DFT results

## one Mg atom on free-standing monolayer 1T-SnS2 with one S vacancy in the upper face, where it lands from above, in a periodic sheet of 47 atoms
HSE06+rVV10 on r²SCAN+rVV10 geometries results
highest filled level relative to the vacuum (on the atom's side): -5.87 eV
lowest empty level relative to the vacuum (on the atom's side): -4.51 eV

## one Ru atom on free-standing pristine monolayer 1T-SnS2, where it lands, in a periodic sheet of 48 atoms
HSE06+rVV10 on r²SCAN+rVV10 geometries results
highest filled level relative to the vacuum (on the atom's side): -5.92 eV
lowest empty level relative to the vacuum (on the atom's side): -5.03 eV

## single Cs adatom on a free-standing pristine 1H-WSe₂ monolayer, adsorbed state, 81-atom supercell of the sheet
r²SCAN+rVV10 results
remark: the spin state depends on the k-mesh
highest filled level relative to the vacuum (on the atom's side): -2.55 eV
lowest empty level relative to the vacuum (on the atom's side): -2.49 eV

## free-standing monolayer 1H-MoS₂ at 4% biaxial tension with two S vacancies, one in each face and as close as possible, plus one adsorbed Li atom, adsorbed state, 79-atom supercell of the sheet
r²SCAN+rVV10 results
highest filled level relative to the vacuum (on the atom's side): -5.34 eV
lowest empty level relative to the vacuum (on the atom's side): -4.75 eV

## one lithium atom on free-standing monolayer 1H-MoSe₂ with oxygen in place of one selenium of the upper face, landing site when arriving from above, periodic 81-atom sheet
r²SCAN+rVV10 results
remark: the spin state depends on the k-mesh
highest filled level relative to the vacuum (on the atom's side): -3.89 eV
lowest empty level relative to the vacuum (on the atom's side): -3.79 eV

## one Cr atom on suspended single-layer 1H-MoS₂ with a vacancy cluster of one Mo plus its six nearest-neighbour S atoms, adsorbed state, 74-atom supercell of the sheet
HSE06+rVV10 on r²SCAN+rVV10 geometries results
highest filled level relative to the vacuum (on the atom's side): -6.07 eV
lowest empty level relative to the vacuum (on the atom's side): -5.37 eV

## one Mo atom on free-standing monolayer 1H-MoS2 with one S vacancy in the upper face, at 4% biaxial tension, where it lands from above, in a periodic sheet of 80 atoms
HSE06+rVV10 on r²SCAN+rVV10 geometries results
highest filled level relative to the vacuum (on the atom's side): -5.97 eV
lowest empty level relative to the vacuum (on the atom's side): -4.87 eV

## single Rh adatom on a free-standing pristine 1H-MoSe₂ monolayer, adsorbed state, 81-atom supercell of the sheet
r²SCAN+rVV10 results
highest filled level relative to the vacuum (on the atom's side): -5.02 eV
lowest empty level relative to the vacuum (on the atom's side): -4.68 eV

## K adatom on a free-standing 1H-WSe₂ monolayer with two neighbouring V_Se2 column vacancies, top and bottom Se missing in each, adsorbed state, 77-atom supercell of the sheet
HSE06+rVV10 on r²SCAN+rVV10 geometries results
highest filled level relative to the vacuum (on the atom's side): -4.66 eV
lowest empty level relative to the vacuum (on the atom's side): -3.77 eV

## one Na atom on a free-standing octahedral (1T) PtSe₂ monolayer missing one Se atom from its upper face, landing site when arriving from above, periodic 47-atom sheet
r²SCAN+rVV10 results
highest filled level relative to the vacuum (on the atom's side): -4.69 eV
lowest empty level relative to the vacuum (on the atom's side): -4.35 eV

## one Sb atom on a perfect, vacancy-free 1T-PtS₂ ML sheet (freestanding), adsorbed state, 48-atom supercell of the sheet
HSE06+rVV10 on r²SCAN+rVV10 geometries results
highest filled level relative to the vacuum (on the atom's side): -5.82 eV
lowest empty level relative to the vacuum (on the atom's side): -4.78 eV

## single Mg adatom on a free-standing pristine 1H-WSe₂ monolayer, adsorbed state, 81-atom supercell of the sheet
HSE06+rVV10 on r²SCAN+rVV10 geometries results
highest filled level relative to the vacuum (on the atom's side): -4.66 eV
lowest empty level relative to the vacuum (on the atom's side): -3.48 eV

## single Mn atom on freestanding 1H-WS₂ monolayer with one S vacancy in the top S layer, landing site when arriving from above, periodic 80-atom sheet
HSE06+rVV10 on r²SCAN+rVV10 geometries results
highest filled level relative to the vacuum (on the atom's side): -5.72 eV
lowest empty level relative to the vacuum (on the atom's side): -3.93 eV

## single V adatom on a free-standing pristine 1H-WS₂ monolayer, adsorbed state, 81-atom supercell of the sheet
HSE06+rVV10 on r²SCAN+rVV10 geometries results
highest filled level relative to the vacuum (on the atom's side): -4.49 eV
lowest empty level relative to the vacuum (on the atom's side): -3.48 eV

## single Na atom on suspended 1H-MoS₂ monolayer with a 21.8° 5-7 tilt grain boundary having S-S bonds, adsorbed state, 120-atom supercell of the sheet
r²SCAN+rVV10 results
remark: the cell has a second, opposite boundary; the spin state depends on the k-mesh
highest filled level relative to the vacuum (on the atom's side): -5.06 eV
lowest empty level relative to the vacuum (on the atom's side): -4.99 eV

## one Zr atom on suspended single-layer 1H-WS₂ with a vacancy cluster of one W plus three nearest-neighbour S atoms, cut from the top face, landing site when arriving from above, periodic 77-atom sheet
r²SCAN+rVV10 results
highest filled level relative to the vacuum (on the atom's side): -5.81 eV
lowest empty level relative to the vacuum (on the atom's side): -5.57 eV

## single Ni atom on freestanding 1H-WSe₂ monolayer with an Se divacancy formed by removing the top and bottom Se atoms of one column, adsorbed state, 79-atom supercell of the sheet
HSE06+rVV10 on r²SCAN+rVV10 geometries results
highest filled level relative to the vacuum (on the atom's side): -5.48 eV
lowest empty level relative to the vacuum (on the atom's side): -3.76 eV

## single Co atom on freestanding 1H-MoTe₂ monolayer with one Te vacancy in the top Te layer, landing site when arriving from above, periodic 62-atom sheet
HSE06+rVV10 on r²SCAN+rVV10 geometries results
highest filled level relative to the vacuum (on the atom's side): -5.25 eV
lowest empty level relative to the vacuum (on the atom's side): -4.01 eV

## one Cu atom on free-standing pristine monolayer 1H-WSe2, at 6% biaxial tension, where it lands, in a periodic sheet of 81 atoms
HSE06+rVV10 on r²SCAN+rVV10 geometries results
remark: the spin state depends on the k-mesh
highest filled level relative to the vacuum (on the atom's side): -4.60 eV
lowest empty level relative to the vacuum (on the atom's side): -4.32 eV

## InSe monolayer, free-standing, with one top-side Se point vacancy and one Pd atom, landing site when arriving from above, periodic 63-atom sheet
r²SCAN+rVV10 results
highest filled level relative to the vacuum (on the atom's side): -6.07 eV
lowest empty level relative to the vacuum (on the atom's side): -3.96 eV

## one Zn atom on free-standing monolayer 1H-MoS2 with a 21.8° tilt boundary of pentagons and heptagons, with S-S bonds, where it lands, in a periodic sheet of 120 atoms
r²SCAN+rVV10 results
remark: the cell has a second, opposite boundary
highest filled level relative to the vacuum (on the atom's side): -5.50 eV
lowest empty level relative to the vacuum (on the atom's side): -5.44 eV

## one zinc atom on a suspended hexagonal BN single layer with a four-atom nanopore centred on a missing B site, its three neighbours also missing, adsorbed state, 68-atom supercell of the sheet
HSE06+rVV10 on r²SCAN+rVV10 geometries results
highest filled level relative to the vacuum (on the atom's side): -5.64 eV
lowest empty level relative to the vacuum (on the atom's side): -2.17 eV

## one Cr adatom on free-standing monolayer h-BN with a four-atom hole (one N and its three neighbours) whose 6 rim atoms each carry one H, adsorbed state, 74-atom supercell of the sheet
HSE06+rVV10 on r²SCAN+rVV10 geometries results
highest filled level relative to the vacuum (on the atom's side): -4.44 eV
lowest empty level relative to the vacuum (on the atom's side): -1.99 eV

## single Rh atom on suspended 1H-MoS₂ monolayer with a 21.8° 5-7 tilt grain boundary having S-S bonds, adsorbed state, 120-atom supercell of the sheet
HSE06+rVV10 on r²SCAN+rVV10 geometries results
remark: the cell has a second, opposite boundary
highest filled level relative to the vacuum (on the atom's side): -5.80 eV
lowest empty level relative to the vacuum (on the atom's side): -5.42 eV

## one In atom on free-standing monolayer 1T-SnS2 with two S vacancies, one in each face and as close as they can be, where it lands, in a periodic sheet of 46 atoms
r²SCAN+rVV10 results
highest filled level relative to the vacuum (on the atom's side): -5.37 eV
lowest empty level relative to the vacuum (on the atom's side): -4.96 eV

## free-standing monolayer 1H-WSe2 with one W vacancy, laterally periodic 80-atom layer
r²SCAN+rVV10 results
highest filled level relative to the vacuum (upper face): -5.15 eV
lowest empty level relative to the vacuum (upper face): -4.73 eV

## one Sn atom on a perfect, vacancy-free 1T-ZrS₂ ML sheet (freestanding), adsorbed state, 48-atom supercell of the sheet
HSE06+rVV10 on r²SCAN+rVV10 geometries results
remark: the spin state depends on the k-mesh
highest filled level relative to the vacuum (on the atom's side): -4.87 eV
lowest empty level relative to the vacuum (on the atom's side): -4.59 eV

## Ta single atom + 21.8° 5/7 tilt GB (N-N bonds) in free-standing h-BN monolayer, landing site when arriving from above, periodic 96-atom sheet
HSE06+rVV10 on r²SCAN+rVV10 geometries results
remark: the cell has a second, opposite boundary
highest filled level relative to the vacuum (on the atom's side): -4.24 eV
lowest empty level relative to the vacuum (on the atom's side): -2.33 eV

## single Au adatom on suspended single-layer 1H-MoS₂ in which one vertical S pair is replaced by O, adsorbed state, 81-atom supercell of the sheet
HSE06+rVV10 on r²SCAN+rVV10 geometries results
highest filled level relative to the vacuum (on the atom's side): -5.32 eV
lowest empty level relative to the vacuum (on the atom's side): -4.44 eV

## InSe monolayer, free-standing, with one top-side Se point vacancy and one Sb atom, landing site when arriving from above, periodic 63-atom sheet
r²SCAN+rVV10 results
highest filled level relative to the vacuum (on the atom's side): -6.02 eV
lowest empty level relative to the vacuum (on the atom's side): -5.42 eV

## Ir adatom on suspended single-layer 1H-MoS₂ with a single Re_Mo substitution, adsorbed state, 81-atom supercell of the sheet
HSE06+rVV10 on r²SCAN+rVV10 geometries results
highest filled level relative to the vacuum (on the atom's side): -5.93 eV
lowest empty level relative to the vacuum (on the atom's side): -4.19 eV

## free-standing pristine monolayer InSe
HSE06+rVV10 on r²SCAN+rVV10 geometries results
highest filled level relative to the vacuum: -6.59 eV
lowest empty level relative to the vacuum: -4.11 eV